Ca2Mg3InZn6 (I4mm) by r2SCAN (remark: doubtful: the cell and its end members may not have kept one structure) => E_mix (ref. CaMg₂Zn₃ and CaIn₂Zn₃, both P4/mmm) -3.168 meV per atom
CaMgInZn3 (I4/mmm) by rMS-RPBEl (remark: doubtful: the cell and its end members may not have kept one structure) => E_mix (ref. CaMg₂Zn₃ and CaIn₂Zn₃, both P4/mmm) -12.21 meV per atom